[PBE] TaNb2N3 (space group P-6m2), Se substituting for N (next to 6 Nb), 1 in 12 (remark: doubtful: it includes the strain energy of another functional's geometry): substitutional energy = 5.20 eV